Computed values

PET-OMat-S (machine-learned potential) run on AgAsP₂Si₂ in Cc finished: incompressibility = 73 GPa
DFT (PBEsol) run on Ir₂Si in Fm-3m finished: calculated Eg = 0.00 eV
hybrid DFT (HSE06) run on delafossite CuO₂Y in R-3m, biaxially strained by +2% in the (0001) plane finished: calculated Eg = 3.92 eV; vs experimental value: unstrained CuO2Y (phase not stated): optical gap = 3.5 eV
TASK run on ordered Mg₀.₂₅Zn₀.₇₅S₀.₂₅Te₀.₇₅ in Amm2, +2% axial strain in the [100] direction finished: calculated Eg = 1.78 eV
EAM (force field) run on Ni₇Zr in P-6m2 finished: mean atomic volume = 11.8 A^3/atom
revM11 run on CdS₂Se₄Zn₅ in P1 finished: calculated Eg = 7.08 eV
MACE-MPA-0 (machine-learned potential) run on Cu₄Ni₃Rh in I4/mmm (remark: without LO-TO splitting) finished: highest optical phonon frequency at Γ = 244 cm^-1
r²SCAN+rVV10 run on Hf₂S₆V in R-3, external pressure of 2 GPa finished: calculated Eg = 0.00 eV
PET-OMat-S (machine-learned potential) run on AuNiS₂ in P6₃/mmc (remark: without LO-TO splitting) finished: highest optical phonon frequency at Γ = 406 cm^-1
DFT (r2SCAN) run on BiCuIn₂ in R3m finished: unit-cell parameter a = 4.386 Å, unit-cell parameter c = 17.81 Å, density = 8.431 g/cc, nearest-neighbor distance averaged over all atoms = 2.741 Å, shortest Bi–X distance (X in the first shell) = 2.794 Å, longest center-to-vertex distance in the Bi coordination polyhedron = 3.224 Å
HSE06+D3(BJ) run on C₃H₅AuClN in P2₁/m, external pressure of 0.5 GPa (remark: without LO-TO splitting) finished: highest optical phonon frequency at Γ = 3172 cm^-1
hybrid DFT (HSE06) run on Ba₂DyO₆Sb in Fm-3m finished: magnetic moment per atom = 0.50 μB per atom
hybrid DFT (HSE06) run on BMnPb in P2₁/m, udud magnetic order (remark: doubtful: the result may owe much to the strain of another method's geometry) finished: energy relative to the ferromagnetically initialized state = -176.8 meV per Mn atom
v2-sregTM run on FeNiPt₆ in I4/mmm finished: magnetic moment per atom = 0.78 μB per atom
BEEF-vdW run on Au₃Pt₂Y₃ in P-62m finished: ΔHf = -1.00 eV/atom
CHGNet 0.3.0 (machine-learned potential) run on MnTe in P6₃/mmc (remark: not the ground state) finished: second-order elastic constant C44 = 42.46 GPa, isotropic Poisson ratio (VRH) = 0.340, longitudinal sound speed in the polycrystalline material = 3.596 km/s, speed of sound (shear waves, polycrystal) = 1.772 km/s, Debye temperature from elastic wave velocities = 209.2 K; vs experimental value: MnTe (hexagonal, P63/mmc): longitudinal speed of sound = 3.42 km/s (82 K, in 40 kOe magnetic field), transverse speed of sound = 1.73 km/s (321 K, in 40 kOe magnetic field), Debye temperature = 160 K